First-principles data

When Ag1 Cl6 Cs2 Sc1 [Fm-3m] is calculated with r2SCAN, the calculated band gap is 3.65 eV.

We ran HSE06@PBE on ordered GaTe0.25Se0.625S0.125 [P3m1] (-1.5% axial strain in the [11-20] direction) and found that its calculated band gap is 0.92 eV.

When Bi2 Ge2 Te5 [Cm] (under biaxial strain of +1.6% in the (001) plane, other dimensions fixed) is calculated with PBE, the calculated band gap is 0.18 eV.

When YSc6InN8 [C2/m] is calculated with PBEsol, the calculated band gap is 0.31 eV.

We ran PBE on As4 Ga1 In5 P2 [Cm] and found that its calculated band gap is 0.00 eV.

We ran HSE06@PBE on LaAl3O6 [R3] (on the lattice of InAl3O6) and found that its calculated band gap is 6.71 eV.

When β-trigermanium tetranitride (under biaxial strain of +1.5% in the (0001) plane, other dimensions fixed) is calculated with PBE+D3(BJ), the calculated band gap is 1.78 eV.

When tin(II) bromide iodide [P4/nmm] is calculated with r2SCAN, the calculated band gap is 1.63 eV.

When elpasolite Cs2NaYBr6 [Fm-3m] is calculated with PBE, the calculated band gap is 4.24 eV.

When Fe2 Mn1 Ni9 [P-3m1] (+1.5% axial strain in the [1-100] direction) is calculated with revPBE, the calculated band gap is 0.00 eV.

We ran WC+SOC on simple cubic elemental antimony (P = 1.5 GPa) and found that its calculated band gap is 0.00 eV. Experimentally, Sb (amorphous) at ambient pressure has a band gap of 0.1 eV.

We ran HSE06@PBE on SnSi7 [P-43m] (+1% uniaxial strain along [110]) and found that its calculated band gap is 0.68 eV.